Relaxed structures from a DFT study of these cases:
- (cyclopentadienyl)tris(dimethylamido)hafnium adsorbed on a full inhibitor layer of 1-octanethiol (bound by OctSH + OH* → C8H17S* + H2O; 4.2 per nm²) on amorphous HfO2 with 6.7 OH per nm²
- the reaction [C8H17S]* + HfCp(NMe2)3 → NMe2* + [C8H17S]Hf(C5H5)(NMe2)2 (HfCp(NMe2)3 = (cyclopentadienyl)tris(dimethylamido)hafnium) at a full inhibitor layer of 1-octanethiol (bound by OctSH + OH* → C8H17S* + H2O; 4.2 per nm²) on amorphous HfO2 with 6.7 OH per nm²
- the reaction O-H* + HfCp(NMe2)3 → O-Hf(C5H5)(NMe2)2* + HNMe2 (HfCp(NMe2)3 = (cyclopentadienyl)tris(dimethylamido)hafnium) at a full inhibitor layer of 1-octanethiol (bound by OctSH + OH* → C8H17S* + H2O; 4.2 per nm²) on amorphous HfO2 with 6.7 OH per nm²
- (cyclopentadienyl)tris(dimethylamido)hafnium adsorbed on a full inhibitor layer of 1-octanethiol (bound by OctSH + OH* → C8H17S* + H2O; 4.2 per nm²), less one molecule per cell, on amorphous HfO2 with 6.7 OH per nm²
- the reaction [C8H17S]* + HfCp(NMe2)3 → NMe2* + [C8H17S]Hf(C5H5)(NMe2)2 (HfCp(NMe2)3 = (cyclopentadienyl)tris(dimethylamido)hafnium) at a full inhibitor layer of 1-octanethiol (bound by OctSH + OH* → C8H17S* + H2O; 4.2 per nm²), less one molecule per cell, on amorphous HfO2 with 6.7 OH per nm²
- the reaction O-H* + HfCp(NMe2)3 → O-Hf(C5H5)(NMe2)2* + HNMe2 (HfCp(NMe2)3 = (cyclopentadienyl)tris(dimethylamido)hafnium) at a full inhibitor layer of 1-octanethiol (bound by OctSH + OH* → C8H17S* + H2O; 4.2 per nm²), less one molecule per cell, on amorphous HfO2 with 6.7 OH per nm²

They can include metastable forms and reference structures, such as a clean host or a free molecule. Learned potentials proposed many of the starting structures, and made any amorphous part.

A slab (C51H117Hf29N3O58S5), relaxed in r2SCAN+rVV10 with the first 49 atoms held:
263
Lattice="11.0452 0 0 -0.3012 10.8186 0 0 0 40" pbc="T T F"
H 3.936 6.808 6
O 4.147 7.473 6.655
H 0.503 1.544 7.021
H 2.618 3.776 7.005
O 1.034 0.885 7.479
O 1.971 3.436 7.627
H 6.892 8.544 7.691
O 1.544 9.102 7.87
O 9.528 8.735 8.066
Hf 3.057 7.979 8.209
H 4.377 10.627 8.22
O 2.018 6.307 8.3
O 4.565 9.685 8.312
O 6.901 8.257 8.61
Hf -0.088 9.996 8.559
O 10.165 4.413 8.75
Hf 2.333 1.742 8.914
O 4.261 1.958 8.916
Hf 1.026 4.792 8.981
H 6.879 6.044 8.958
O 9.872 0.572 9.287
O 6.962 5.309 9.578
O 7.571 2.533 9.751
Hf 8.725 8.243 9.782
O 1.72 0.124 9.932
Hf 5.617 9.168 10.042
O 1.548 3.061 10.13
Hf 8.717 4.309 10.109
O 3.958 7.954 10.117
Hf 5.618 2.347 10.356
O 9.403 6.454 10.389
O 10.53 9.066 10.431
O 5.564 0.263 10.567
Hf 8.797 1.012 10.78
O 7.66 9.826 10.836
O 0.983 5.385 10.872
O 5.046 4.194 10.951
O 6.887 7.56 10.973
O 9.74 2.813 11.216
Hf 6.206 5.764 11.69
O 1.466 8.172 11.661
Hf 0.733 10.249 11.7
Hf -0.152 6.857 11.828
Hf 0.517 3.438 11.92
O 7.726 4.499 11.956
O 4.279 2.079 12.061
O 6.846 1.814 12.203
Hf 3.387 7.977 12.179
O 5.192 9.052 12.168
O 9.956 0.169 12.265
O 0.983 1.476 12.33
O 4.174 6.11 12.331
O 10.289 5.017 12.583
O 2.816 10.178 12.553
Hf 5.136 0.296 12.661
Hf 4.021 4.015 12.725
Hf 7.374 8.695 12.742
O 9.394 8.085 12.759
O 2.108 3.854 13.187
O 6.734 6.87 13.468
O 6.67 10.453 13.498
Hf 7.449 3.122 13.62
O 5.715 4.218 13.674
O 0.443 9.892 13.707
O 0.374 6.842 13.887
Hf 10.808 1.069 13.991
O 8.871 1.75 14.248
O -0.047 3.146 14.244
O 2.989 8.08 14.219
O 4.404 0.206 14.59
Hf 10.227 5.124 14.568
Hf 10.153 8.592 14.723
Hf 2.234 10.089 14.742
O 8.259 4.709 14.81
O 7.947 8.747 14.815
O 1.615 1.194 15.045
H 5.703 4.959 15.032
Hf 7.944 0.136 15.126
O 6.572 1.878 15.093
O 3.171 5.146 15.139
Hf 1.871 3.357 15.227
Hf 7.47 6.665 15.365
Hf 1.894 6.807 15.373
O 9.643 10.521 15.373
O 9.474 6.814 15.582
O 3.875 2.871 15.676
O 0.734 5.045 15.821
O 0.903 8.578 15.83
O 5.828 5.442 15.921
Hf 5.019 1.334 16.194
O 6.394 10.762 16.736
Hf 4.162 4.817 16.972
H 6.322 9.859 17.132
S 3.281 10.143 17.128
O 2.902 6.584 17.154
H 9.357 8.393 17.461
S 6.979 7.767 17.609
H 7.784 2.348 17.7
S 2.243 3.244 17.807
H 3.154 7.196 17.864
H 1.076 10.118 18.035
S 5.448 2.733 18.297
C 8.616 8.316 18.26
C 2.044 10.403 18.455
C 7.251 2.564 18.63
H 0.144 4.072 18.633
H 2.335 0.653 18.676
H 8.481 9.316 18.682
H 9.092 6.329 18.896
H 7.604 3.529 19.001
C 1.149 4.007 19.055
S 4.414 5.902 19.243
H 0.189 7.493 19.177
H 7.131 0.514 19.266
H 9.574 1.115 19.33
H 1.513 5.018 19.252
H 6.761 5.449 19.31
C 9.085 7.339 19.326
H 2.308 8.512 19.455
H 4.52 9.648 19.495
C 7.464 1.474 19.675
C 2.387 9.581 19.684
C 10.451 7.628 19.934
H 0.873 2.128 20.055
C 6.018 5.705 20.066
H 8.338 7.318 20.126
C 8.906 1.371 20.165
H 3.314 2.828 20.259
C 1.186 3.146 20.314
H 10.509 8.676 20.257
C 3.763 9.863 20.26
H 6.278 6.711 20.409
H 1.621 9.782 20.444
H 4.16 0.112 20.497
H 6.812 1.682 20.531
H 9.236 2.353 20.529
H 10.54 5.668 20.805
H 5.768 3.738 20.892
H 8.526 10.162 20.906
C 2.551 3.112 20.993
H 0.43 3.526 21.014
H 8.2 4.473 21.035
H 1.808 6.582 21.052
C 10.698 6.706 21.125
H 6.177 9.064 21.148
H 0.159 0.143 21.15
C 6.068 4.735 21.226
H 3.925 7.957 21.223
C 9.065 0.345 21.287
H 2.819 4.125 21.312
C 4.066 9.013 21.484
H 2.389 1.139 21.837
C 7.47 4.699 21.825
C 1.022 6.822 21.779
C 10.45 0.341 21.923
H 9.923 6.896 21.882
H 5.343 5.032 21.993
C 5.482 9.221 21.985
H 8.315 0.549 22.063
H 4.753 1.887 22.119
H 1.201 7.86 22.084
C 2.622 2.156 22.176
H 7.735 5.701 22.188
H 10.672 1.345 22.303
H 3.351 9.232 22.288
H 5.617 10.266 22.295
H 7.368 2.69 22.568
H 0.94 4.872 22.684
H 7.955 8.435 22.658
H 10.151 9.135 22.672
H 9.756 3.493 22.807
H 5.737 7.254 22.821
C 3.986 2.167 22.855
H 1.845 2.41 22.91
C 7.613 3.689 22.949
H 3.288 5.696 22.902
C 1.155 5.904 22.988
H 1.412 10.059 23.01
C 5.876 8.3 23.13
C 10.31 10.151 23.056
H 4.227 3.195 23.154
C 7.319 8.525 23.547
C 8.996 3.662 23.582
H 6.868 3.899 23.726
C 2.525 5.94 23.651
H 0.382 6.156 23.727
C 0.618 10.222 23.748
H 3.952 0.213 23.778
H 9.522 10.314 23.801
H 7.427 9.562 23.887
H 6.257 1.208 24.037
H 9.223 4.65 24.004
H 2.749 6.96 23.987
H 5.206 8.456 23.986
H 1.076 0.417 24.132
C 4.108 1.259 24.074
H 9.005 1.607 24.218
H 7.722 6.538 24.298
H 2.317 3.965 24.517
H 0.64 8.195 24.521
C 7.81 7.578 24.625
H 0.226 2.542 24.718
C 9.122 2.602 24.667
C 5.46 1.403 24.765
H 3.309 1.494 24.79
C 2.615 4.971 24.823
H 8.86 7.76 24.875
C 0.763 9.219 24.883
H 5.588 2.445 25.079
H 3.628 4.903 25.222
H 8.294 2.712 25.377
C 10.441 2.661 25.424
H 1.744 9.289 25.359
H 5.943 5.446 25.514
H 7.231 7.688 25.546
H 1.952 5.276 25.637
H 0.007 9.386 25.656
H 5.324 10.256 25.677
H 10.561 3.661 25.859
C 5.642 0.492 25.968
H 10.411 0.604 26.101
H 4.396 6.872 26.122
H 8.498 5.203 26.257
C 6.29 4.997 26.433
H 3.989 8.569 26.392
H 6.595 0.682 26.468
C 10.53 1.607 26.518
H 4.846 0.648 26.702
C 7.642 4.863 26.82
C 4.066 7.584 26.876
H 8.481 9.388 26.866
H 0.443 1.637 27.041
H 10.031 7.46 27.033
H 3.046 7.303 27.185
H 9.736 1.749 27.256
H 4.4 4.422 27.468
C 5.48 4.454 27.461
C 8.121 9.129 27.875
H 7.082 9.457 27.948
C 9.618 7.288 28.04
N 4.975 7.624 28.002
C 7.671 4.242 28.09
N 8.236 7.707 28.134
H 9.729 6.227 28.273
C 6.333 3.987 28.485
Hf 6.622 6.503 28.477
H 4.533 9.641 28.474
H 8.719 9.716 28.589
H 8.553 4.009 28.668
H 10.252 7.848 28.744
C 4.533 8.645 28.942
H 3.506 8.451 29.289
H 6.025 3.527 29.412
H 5.185 8.681 29.817
H 4.684 5.615 30.494
N 6.577 6.535 30.515
H 8.411 7.46 30.906
C 5.456 5.93 31.203
C 7.583 6.997 31.444
H 5.753 5.047 31.792
H 4.983 6.641 31.899
H 7.986 6.176 32.057
H 7.17 7.742 32.142

A slab (C51H117Hf29N3O58S5), relaxed in r2SCAN+rVV10 with the first 49 atoms held:
263
Lattice="11.0452 0 0 -0.3012 10.8186 0 0 0 40" pbc="T T F"
H 3.936 6.808 6
O 4.147 7.473 6.655
H 0.503 1.544 7.021
H 2.618 3.776 7.005
O 1.034 0.885 7.479
O 1.971 3.436 7.627
H 6.892 8.544 7.691
O 1.544 9.102 7.87
O 9.528 8.735 8.066
Hf 3.057 7.979 8.209
H 4.377 10.627 8.22
O 2.018 6.307 8.3
O 4.565 9.685 8.312
O 6.901 8.257 8.61
Hf -0.088 9.996 8.559
O 10.165 4.413 8.75
Hf 2.333 1.742 8.914
O 4.261 1.958 8.916
Hf 1.026 4.792 8.981
H 6.879 6.044 8.958
O 9.872 0.572 9.287
O 6.962 5.309 9.578
O 7.571 2.533 9.751
Hf 8.725 8.243 9.782
O 1.72 0.124 9.932
Hf 5.617 9.168 10.042
O 1.548 3.061 10.13
Hf 8.717 4.309 10.109
O 3.958 7.954 10.117
Hf 5.618 2.347 10.356
O 9.403 6.454 10.389
O 10.53 9.066 10.431
O 5.564 0.263 10.567
Hf 8.797 1.012 10.78
O 7.66 9.826 10.836
O 0.983 5.385 10.872
O 5.046 4.194 10.951
O 6.887 7.56 10.973
O 9.74 2.813 11.216
Hf 6.206 5.764 11.69
O 1.466 8.172 11.661
Hf 0.733 10.249 11.7
Hf -0.152 6.857 11.828
Hf 0.517 3.438 11.92
O 7.726 4.499 11.956
O 4.279 2.079 12.061
O 6.846 1.814 12.203
Hf 3.387 7.977 12.179
O 5.192 9.052 12.168
O 9.959 0.169 12.263
O 0.984 1.477 12.331
O 4.175 6.11 12.332
O 10.29 5.017 12.583
O 2.816 10.178 12.553
Hf 5.137 0.296 12.661
Hf 4.021 4.015 12.725
Hf 7.374 8.694 12.743
O 9.394 8.084 12.76
O 2.108 3.853 13.187
O 6.733 6.869 13.468
O 6.67 10.453 13.498
Hf 7.45 3.122 13.62
O 5.715 4.215 13.674
O 0.444 9.891 13.707
O 0.374 6.843 13.888
Hf 10.809 1.069 13.991
O 8.872 1.749 14.246
O -0.047 3.147 14.247
O 2.99 8.081 14.219
O 4.405 0.209 14.589
Hf 10.228 5.125 14.57
Hf 10.154 8.591 14.723
Hf 2.236 10.09 14.741
O 8.26 4.71 14.81
O 7.947 8.746 14.817
O 1.616 1.195 15.045
H 5.703 4.955 15.032
Hf 7.945 0.136 15.126
O 6.576 1.879 15.096
O 3.17 5.143 15.139
Hf 1.871 3.358 15.229
Hf 7.47 6.664 15.366
Hf 1.896 6.809 15.375
O 9.644 10.52 15.373
O 9.474 6.814 15.585
O 3.876 2.872 15.685
O 0.734 5.049 15.822
O 0.904 8.577 15.831
O 5.829 5.438 15.922
Hf 5.022 1.333 16.196
O 6.396 10.76 16.736
Hf 4.162 4.811 16.972
H 6.321 9.856 17.13
S 3.283 10.144 17.124
O 2.911 6.585 17.152
H 9.342 8.41 17.478
S 6.969 7.76 17.61
H 7.782 2.327 17.725
S 2.234 3.246 17.808
H 3.164 7.193 17.863
H 1.079 10.135 18.035
S 5.442 2.722 18.306
C 8.6 8.307 18.274
C 2.049 10.416 18.452
H 0.134 4.075 18.633
H 2.345 0.667 18.67
C 7.243 2.548 18.651
H 8.455 9.297 18.718
H 9.101 6.313 18.872
H 7.596 3.512 19.022
C 1.141 4.019 19.052
H 1.501 5.033 19.235
S 4.411 5.887 19.248
H 0.18 7.496 19.18
H 7.111 0.5 19.293
H 6.758 5.433 19.313
C 9.079 7.314 19.321
H 9.555 1.086 19.364
H 2.312 8.527 19.45
H 4.526 9.667 19.49
C 7.447 1.46 19.7
C 2.392 9.595 19.68
C 10.439 7.614 19.937
H 0.866 2.153 20.077
C 6.016 5.691 20.07
H 8.331 7.268 20.12
C 8.887 1.353 20.195
H 3.31 2.834 20.252
C 1.185 3.172 20.321
H 10.484 8.659 20.268
C 3.77 9.873 20.257
H 6.276 6.698 20.409
H 1.626 9.796 20.441
H 4.165 0.12 20.507
H 6.792 1.672 20.553
H 9.221 2.337 20.55
H 10.555 5.65 20.804
H 5.784 3.724 20.905
C 2.556 3.138 20.987
H 0.439 3.565 21.024
H 1.81 6.602 21.001
H 8.493 10.152 20.958
H 8.204 4.472 21.05
C 10.704 6.69 21.124
H 6.181 9.009 21.148
H 0.132 0.126 21.172
C 6.072 4.726 21.234
H 3.907 7.956 21.194
C 9.041 0.338 21.327
H 2.838 4.153 21.287
C 4.065 9.005 21.469
C 1.038 6.834 21.746
C 7.473 4.712 21.835
H 2.356 1.185 21.863
H 9.939 6.871 21.891
C 10.431 0.333 21.95
H 5.342 5.018 21.998
H 1.203 7.881 22.029
C 5.483 9.174 21.981
H 8.299 0.557 22.106
H 4.748 1.881 22.083
C 2.625 2.199 22.183
H 7.732 5.723 22.174
H 10.661 1.339 22.321
H 3.353 9.224 22.275
H 5.643 10.212 22.305
H 7.376 2.724 22.639
H 1.068 4.9 22.704
H 7.924 8.224 22.685
H 10.123 9.133 22.718
C 4.002 2.173 22.836
H 9.77 3.535 22.774
H 3.376 5.821 22.787
H 5.652 7.191 22.793
H 1.873 2.488 22.93
C 7.636 3.732 22.984
C 1.246 5.95 22.969
H 1.398 10.044 22.973
H 4.276 3.189 23.144
C 5.832 8.225 23.116
C 10.303 10.151 23.089
C 9.038 3.721 23.573
C 2.644 6.086 23.559
C 7.277 8.372 23.559
H 3.892 0.21 23.719
H 0.495 6.19 23.733
C 0.633 10.218 23.738
H 6.911 3.971 23.773
H 2.835 7.138 23.801
H 6.251 1.081 23.947
H 7.449 9.405 23.884
H 9.536 10.331 23.853
C 4.109 1.239 24.034
H 9.277 4.719 23.964
H 5.159 8.393 23.967
H 1.109 0.415 24.107
H 9.048 1.684 24.265
H 7.456 6.379 24.387
H 0.654 8.199 24.531
H 0.314 2.56 24.59
H 2.632 4.176 24.593
C 5.479 1.28 24.701
C 9.215 2.688 24.677
C 7.684 7.413 24.664
H 3.338 1.497 24.773
C 2.858 5.226 24.796
H 8.757 7.479 24.866
C 0.814 9.223 24.876
H 5.674 2.297 25.063
H 3.892 5.284 25.149
C 10.582 2.742 25.343
H 1.821 9.28 25.3
H 8.441 2.836 25.439
H 5.165 10.084 25.489
H 2.208 5.55 25.615
H 7.159 7.627 25.6
H 10.757 3.756 25.72
H 0.103 9.415 25.682
C 5.623 0.288 25.844
H 10.512 0.725 26.134
H 6.618 0.336 26.295
H 8.822 5.667 26.284
C 10.71 1.742 26.483
H 6.477 4.398 26.525
H 4.47 7.513 26.486
H 4.889 0.478 26.632
H 0.664 1.753 26.926
H 9.056 9.138 26.896
C 8.491 5.116 27.15
H 9.749 7.533 27.166
H 9.989 1.969 27.274
C 7.258 4.436 27.27
H 5.6 8.586 27.331
C 4.802 7.857 27.479
H 3.858 5.329 27.604
C 9.324 8.401 27.669
H 3.948 8.377 27.94
N 5.262 6.764 28.305
H 10.116 8.86 28.283
C 9.215 4.935 28.355
C 4.213 5.792 28.536
N 8.178 8.04 28.468
H 7.387 10.006 28.459
C 7.211 3.85 28.557
H 10.193 5.339 28.572
Hf 7.149 6.341 28.938
H 6.397 3.267 28.962
H 3.342 6.256 29.024
C 8.425 4.154 29.224
H 4.557 4.991 29.198
C 7.673 9.214 29.168
H 6.79 8.97 29.765
H 8.428 9.637 29.848
H 8.684 3.852 30.227
N 6.932 6.463 30.972
H 4.874 6.854 31.051
H 8.996 6.192 31.288
C 5.722 6.712 31.722
C 8.069 6.317 31.855
H 5.814 7.617 32.343
H 5.482 5.882 32.405
H 7.968 5.448 32.526
H 8.197 7.204 32.493

A slab (C51H117Hf29N3O58S5), relaxed in r2SCAN+rVV10 with the first 49 atoms held:
263
Lattice="11.0452 0 0 -0.3012 10.8186 0 0 0 40" pbc="T T F"
H 3.936 6.808 6
O 4.147 7.473 6.655
H 0.503 1.544 7.021
H 2.618 3.776 7.005
O 1.034 0.885 7.479
O 1.971 3.436 7.627
H 6.892 8.544 7.691
O 1.544 9.102 7.87
O 9.528 8.735 8.066
Hf 3.057 7.979 8.209
H 4.377 10.627 8.22
O 2.018 6.307 8.3
O 4.565 9.685 8.312
O 6.901 8.257 8.61
Hf -0.088 9.996 8.559
O 10.165 4.413 8.75
Hf 2.333 1.742 8.914
O 4.261 1.958 8.916
Hf 1.026 4.792 8.981
H 6.879 6.044 8.958
O 9.872 0.572 9.287
O 6.962 5.309 9.578
O 7.571 2.533 9.751
Hf 8.725 8.243 9.782
O 1.72 0.124 9.932
Hf 5.617 9.168 10.042
O 1.548 3.061 10.13
Hf 8.717 4.309 10.109
O 3.958 7.954 10.117
Hf 5.618 2.347 10.356
O 9.403 6.454 10.389
O 10.53 9.066 10.431
O 5.564 0.263 10.567
Hf 8.797 1.012 10.78
O 7.66 9.826 10.836
O 0.983 5.385 10.872
O 5.046 4.194 10.951
O 6.887 7.56 10.973
O 9.74 2.813 11.216
Hf 6.206 5.764 11.69
O 1.466 8.172 11.661
Hf 0.733 10.249 11.7
Hf -0.152 6.857 11.828
Hf 0.517 3.438 11.92
O 7.726 4.499 11.956
O 4.279 2.079 12.061
O 6.846 1.814 12.203
Hf 3.387 7.977 12.179
O 5.192 9.052 12.168
O 9.956 0.169 12.264
O 0.984 1.477 12.331
O 4.175 6.111 12.333
O 10.29 5.017 12.583
O 2.816 10.178 12.554
Hf 5.136 0.296 12.661
Hf 4.021 4.015 12.726
Hf 7.374 8.695 12.743
O 9.394 8.085 12.759
O 2.108 3.854 13.187
O 6.733 6.87 13.468
O 6.669 10.453 13.498
Hf 7.449 3.122 13.62
O 5.715 4.219 13.674
O 0.443 9.891 13.707
O 0.374 6.842 13.887
Hf 10.807 1.069 13.991
O 8.871 1.75 14.248
O -0.048 3.146 14.244
O 2.989 8.081 14.219
O 4.404 0.207 14.59
Hf 10.227 5.124 14.569
Hf 10.153 8.592 14.723
Hf 2.234 10.09 14.741
O 8.259 4.709 14.81
O 7.947 8.747 14.815
O 1.615 1.194 15.045
H 5.703 4.957 15.031
Hf 7.943 0.136 15.126
O 6.572 1.878 15.093
O 3.169 5.147 15.14
Hf 1.87 3.357 15.228
Hf 7.469 6.664 15.365
Hf 1.893 6.808 15.373
O 9.642 10.521 15.372
O 9.474 6.814 15.583
O 3.874 2.871 15.677
O 0.733 5.046 15.821
O 0.902 8.578 15.83
O 5.828 5.441 15.921
Hf 5.018 1.335 16.194
O 6.393 10.762 16.736
Hf 4.161 4.819 16.972
H 6.321 9.858 17.132
S 3.279 10.145 17.128
O 2.906 6.589 17.151
H 9.351 8.409 17.463
S 6.977 7.765 17.61
H 7.78 2.348 17.712
S 2.24 3.246 17.807
H 3.155 7.2 17.862
H 1.071 10.123 18.029
S 5.441 2.732 18.299
C 8.613 8.312 18.264
C 2.037 10.411 18.45
C 7.243 2.564 18.64
H 0.137 4.073 18.626
H 2.327 0.662 18.667
H 8.472 9.305 18.702
H 9.114 6.321 18.867
H 7.593 3.529 19.013
C 1.141 4.01 19.051
H 1.504 5.021 19.247
S 4.409 5.901 19.244
H 0.196 7.498 19.184
H 7.119 0.513 19.274
H 6.758 5.452 19.319
C 9.091 7.323 19.314
H 9.562 1.115 19.351
H 2.307 8.525 19.456
H 4.512 9.675 19.504
C 7.45 1.473 19.685
C 2.378 9.595 19.684
C 10.45 7.621 19.935
H 0.864 2.133 20.055
C 6.011 5.708 20.072
H 8.341 7.279 20.11
C 8.89 1.37 20.183
H 3.302 2.83 20.269
C 1.174 3.152 20.313
H 10.496 8.667 20.265
C 3.751 9.884 20.266
H 6.267 6.715 20.415
H 1.607 9.793 20.44
H 4.141 0.134 20.506
H 6.793 1.68 20.538
H 9.217 2.351 20.549
H 10.542 5.657 20.798
H 5.759 3.742 20.897
H 8.505 10.16 20.922
C 2.536 3.122 20.997
H 0.415 3.533 21.009
H 8.188 4.476 21.059
H 1.806 6.57 21.065
C 10.694 6.695 21.124
H 0.139 0.144 21.166
C 6.055 4.74 21.233
H 3.904 7.976 21.225
H 6.162 9.069 21.162
C 9.044 0.343 21.305
H 2.804 4.138 21.307
C 4.049 9.031 21.489
C 7.452 4.706 21.842
C 1.014 6.811 21.786
C 10.43 0.338 21.94
H 2.366 1.157 21.858
H 9.915 6.878 21.876
H 5.324 5.036 21.994
C 5.464 9.228 21.996
H 8.294 0.548 22.08
H 4.731 1.913 22.14
H 1.191 7.85 22.091
C 2.6 2.177 22.189
H 7.716 5.708 22.204
H 10.651 1.342 22.323
H 3.332 9.251 22.291
H 5.606 10.271 22.31
H 7.329 2.702 22.592
H 0.921 4.865 22.698
H 7.926 8.373 22.673
H 10.131 9.131 22.684
H 9.726 3.486 22.827
H 5.681 7.256 22.827
C 3.962 2.19 22.873
H 1.821 2.44 22.917
H 3.268 5.663 22.936
C 7.585 3.7 22.97
C 1.137 5.897 23
H 1.394 10.053 23.003
C 5.842 8.298 23.138
C 10.293 10.145 23.069
H 4.2 3.217 23.177
C 8.967 3.658 23.603
C 7.289 8.488 23.559
H 6.842 3.92 23.746
C 2.502 5.93 23.674
H 0.359 6.154 23.732
C 0.608 10.214 23.75
H 3.911 0.233 23.788
H 9.511 10.307 23.82
H 7.426 9.524 23.893
H 6.228 1.202 24.039
H 9.203 4.641 24.031
H 2.736 6.954 23.992
H 5.175 8.464 23.996
H 1.07 0.407 24.135
C 4.081 1.276 24.088
H 8.956 1.598 24.222
H 7.615 6.495 24.33
H 0.628 8.185 24.518
H 2.258 3.976 24.577
C 7.743 7.534 24.647
H 0.187 2.508 24.727
C 9.084 2.588 24.68
C 5.437 1.399 24.773
H 3.288 1.516 24.81
C 2.57 4.983 24.865
H 8.799 7.678 24.898
C 0.765 9.207 24.88
H 5.579 2.436 25.097
H 3.579 4.905 25.273
H 1.755 9.27 25.339
C 10.403 2.626 25.436
H 8.258 2.699 25.392
H 5.851 5.439 25.603
H 7.166 7.676 25.564
H 1.906 5.316 25.669
H 0.024 9.377 25.666
H 5.273 10.24 25.664
H 10.534 3.619 25.885
C 5.614 0.472 25.966
H 10.351 0.56 26.082
H 8.425 5.127 26.248
H 4.276 6.822 26.302
H 6.575 0.639 26.46
C 10.483 1.555 26.515
C 6.221 4.987 26.511
H 3.973 8.551 26.493
H 4.827 0.635 26.707
C 7.582 4.818 26.847
H 8.586 9.303 26.828
H 10.068 7.317 26.942
H 0.398 1.566 27.036
C 4.046 7.595 27.032
H 9.692 1.693 27.257
H 3.044 7.388 27.442
H 4.357 4.479 27.626
C 5.437 4.481 27.577
C 8.253 9.062 27.851
C 9.692 7.171 27.968
H 7.23 9.427 27.957
C 7.644 4.213 28.124
N 8.33 7.638 28.116
N 5.047 7.657 28.076
H 9.778 6.11 28.21
Hf 6.68 6.502 28.521
H 8.895 9.632 28.54
H 4.737 9.717 28.467
C 6.315 4.002 28.574
H 10.374 7.719 28.637
H 8.541 3.963 28.671
C 4.73 8.748 28.988
H 3.727 8.622 29.426
H 6.031 3.567 29.52
H 5.45 8.797 29.806
H 4.731 5.79 30.594
N 6.686 6.566 30.561
H 8.594 7.353 30.9
C 5.54 6.055 31.282
C 7.749 6.952 31.461
H 5.784 5.158 31.875
H 5.139 6.805 31.98
H 8.108 6.102 32.064
H 7.412 7.725 32.169
